Simulation summary

- one added water molecule (whole or as two hydroxyls) in amorphous Ga-Zn oxide (Ga:Zn = 2:1), at a site beside a void where it rests at charge 0 as two hydroxyls, with O bonded to Zn at 1.98 Å, Zn at 2.31 Å, and O bonded to Ga at 1.91 Å, Zn at 1.98 Å, Fermi level at the conduction band minimum, against water vapour: HSE06 (remark: a learned potential made the glass; not checked against measurements, and a related check on crystals missed; without dispersion; one site in one model; includes a lasting rearrangement of the glass) defect formation energy, q = 0 -0.34 eV
- chlorine interstitial (Cl_i) in amorphous InGaZnO$_4$, at a site where it rests at charge -1 as a chloride ion, with Cl bonded to Zn at 2.39 Å, In at 2.70 Å, Zn at 2.71 Å, In at 2.83 Å, Fermi level at the conduction band minimum, against ½Cl2: HSE06 (remark: a learned potential made the glass; not checked against measurements; one site in one model; includes a lasting rearrangement of the glass) defect formation energy, q = -1 -0.80 eV